## Ge(001)-(2×1):H surface, apart from the reacting sites, reaction GeH3C4H9(g) → GeH2C4H9* + H* (dissociative adsorption) at the two atoms of one dimer (bare Ge and bare Ge), surface cell area 2.56 nm²
HSE06-D3(BJ)//r2SCAN+rVV10 with a ωB97M-V cluster correction results
remark: r2SCAN+rVV10 missed its lab check on barriers
activation energy from the adsorbed state: 0.65 eV
relative energy of the transition state (zero = separated reactants): -0.01 eV
energy barrier of the reverse step: 2.13 eV
overall reaction barrier, maximum energy rise from any state to a subsequent state: 0.65 eV

## bare NiO(100), ligand transfer O* + SF4 → O-SF3* + F*, which hands F to a top Ni atom (originally bonded to 5 O), 1.38 nm² cell
ωB97M-V//r2SCAN+rVV10 results
remark: not checked against measurements; a lower path may exist
activation energy from the adsorbed state: 0.61 eV
apparent activation barrier relative to the separated reactants: -0.28 eV
E_b,rev: 0.29 eV
overall activation energy, taken as the largest climb from any state to a later one: 0.61 eV

## dimerized Si(100)-(2×1) with one NH2 at the same end of every dimer in the row and one H at the opposite end, etch step (*Si)2(*SiH)Si(NH2) + HF(g) + HF(g) → (*Si)(*SiH)SiF(NH2) + *SiH + HF(g) (HF breaking the Si-Si back bond, with a second HF as the proton's relay), 1.18 nm² supercell
HSE06-D3(BJ)//r2SCAN+rVV10 results
remark: r2SCAN+rVV10 missed its lab check on barriers; a higher saddle may lie on the way; a lower path may exist; the relay never takes the proton
activation energy from the adsorbed state: 2.28 eV
transition state energy E_TS referenced to the free reactants: 0.73 eV
energy barrier for the reverse reaction, starting from an intermediate: 1.66 eV

## (101) surface of α-cristobalite SiO2 with 4.9 fluorine atoms per square nanometer, etch step (*O)3SiF + H(g) → (*O)2SiHF + *O• (H• breaking the Si-O back bond, from the Si side), 1.63 nm² supercell
r2SCAN+rVV10 results
remark: this method missed its lab check on barriers; a lower path may exist; semilocal DFT tends to lower or remove radicals' barriers; the saddle may be that of another motion
activation energy from the adsorbed state: 1.86 eV
effective barrier (largest energy rise from an earlier to a later state along the pathway): 1.86 eV

## Si0.5Ge0.5(100)(2×1) with two H per dimer (one on each atom), etch step (*Si)Ge(OH)3 + H2O(g) → *SiH + Ge(OH)4(g) (H2O breaking the last Ge-Si back bond; once the site has reacted with 2 H2O), Ge site, reactant r(Ge-O) = 1.78, 1.79, 1.80 Å and r(Ge-Si) = 2.39 Å, rupture of the 2.39 Å bond, A_cell = 1.22 nm²
RPBE//r2SCAN+rVV10 results
remark: r2SCAN+rVV10 missed its lab check on barriers; a lower path may exist; one random arrangement of the alloy
activation energy from the adsorbed state: 1.80 eV
transition state energy E_TS referenced to the free reactants: 1.64 eV

## bare GaAs(111)A-(2×2), reaction PH3(g) → PH2* + H* (dissociative adsorption; PH2 goes to the Ga atom and H to the As atom) at two bonded surface atoms (bare Ga and bare As), surface cell area 1.66 nm²
ωB97M-V//r2SCAN+rVV10 results
remark: r2SCAN+rVV10 missed its lab check on barriers
activation energy from the adsorbed state: 1.51 eV
relative energy of the transition state (zero = separated reactants): 1.04 eV
energy barrier of the reverse step: 1.32 eV

## amorphous AlF3, ligand transfer F* + AlH(CH3)2 → H* + AlF(CH3)2, which hands H to a top Al atom (originally bonded to 5 F), 1.39 nm² cell
RPBE//r2SCAN+rVV10 results
remark: r2SCAN+rVV10 missed its lab check on barriers; a higher saddle may lie on the way; one site of one small amorphous model; the barrier may be largely the molecule's release from another site
activation energy from the adsorbed state: 0.74 eV
apparent activation barrier relative to the separated reactants: -0.29 eV
reverse barrier height referenced to the adsorbed products: 0.51 eV

## β-phase Si3N4 (10-10) surface functionalized with NH2 at 4.5 groups/nm² and NH at 4.5 groups/nm², etch step (*N)2Si(OH)2 + H2O(g) + H2O(g) → (*N)Si(OH)3 + *NH + H2O(g) (H2O breaking the Si-N back bond, with a second H2O as the proton's relay; once the site has reacted with 1 H2O), 1.32 nm² supercell
HSE06-D3(BJ)//r2SCAN+rVV10 with a ωB97M-V cluster correction results
remark: r2SCAN+rVV10 missed its lab check on barriers
activation energy from the adsorbed state: 2.82 eV
transition state energy E_TS referenced to the free reactants: 1.47 eV
reverse activation barrier with respect to the adsorbed final state: 2.18 eV